Calculated properties

Crystal, Symmetry, Theory, 6d-projected electron count per Pa site in the occupied bands, 5f-projected electron count per Pa site in the occupied bands, Occupied Pa 5f band centre relative to the VBM [eV], 5s-projected electron count per Sn site in the occupied bands, Occupied Sn 5s band centre relative to the VBM [eV], 5p-projected electron count per Sn site in the occupied bands
Na₃PaSn₂Se₆, "C2/m, no. 12", r²SCAN+rVV10, 2.8, 1.6, -1.54, 1.9, -5.28, 1.7